DFT results

Crystal  Symmetry  Functional  Remark  Formation energy referenced to the Imma phases of ScAgTiS4 and ScAgTiSe4 [meV/atom]
TiAgScSeS3  C2/m  optB88-vdW  doubtful: it includes the strain energy of another functional's geometry  5.540